First-principles data

Task: estimate the transition-state theory on optB88-vdW//r²SCAN+rVV10 result for the reaction [C8H17O3P]H* + Ru(EtCp)2 → [C8H17O3P]Ru(EtCp)* + EtCpH (Ru(EtCp)2 = bis(ethylcyclopentadienyl)ruthenium) at a full inhibitor layer of octylphosphonic acid (bound by OctPO3H2 + OH* → PC8H18O3* + H2O; 0.7 per nm²) on SiOCH, modeled as methylated amorphous SiO2 with 2.8 Si-CH3 and 1.4 OH per nm² (surface cell area 1.45 nm², p = 10 Pa) (remark: not checked against measurements; an unconfirmed saddle; one patch of a glass that a learned potential made; the slab may have a lower form; with estimated vibrations).
Answer: Arrhenius activation energy of the reaction from the adsorbed state at 250 °C 1.92 eV, log10 of the rate constant from the adsorbed state in s⁻¹ at 250 °C -5.3, decadic logarithm of the reverse reaction rate constant, k in s⁻¹, at 250 °C 5.0 and lg(r_f / s⁻¹) per site, reverse reaction excluded, T = 250 °C -8.9

Q: What does transition-state theory on HSE06-D3(BJ)//r²SCAN+rVV10 give for the reaction [C4H7O2]* + Ru(tmm)(CO)3 → [C4H7O2]Ru(tmm)(CO)2* + CO (Ru(tmm)(CO)3 = tricarbonyl(trimethylenemethane)ruthenium) at a full inhibitor layer of butanoic acid (bound by nPrCOOH + NH2* → C4H7O2* + NH3; 4.3 per nm²) on amorphous Si3N4 with 4.3 NH2 and 4.3 NH per 100 Å² of surface (surface cell area 1.16 nm², p = 10 Pa) (remark: not checked against measurements; its edge-sharing tetrahedra may be unusually reactive; one patch of a glass that a learned potential made; the slab has a lower form; with estimated vibrations)?
A: The Arrhenius activation energy of the reaction from the adsorbed state at 250 °C is 2.43 eV, the log10 of the rate constant from the adsorbed state in s⁻¹ at 250 °C is -9.9, the decadic logarithm of the reverse reaction rate constant, k in s⁻¹, at 250 °C is 11.9 and the log10 of the reactive sticking coefficient at 250 °C is -22.5.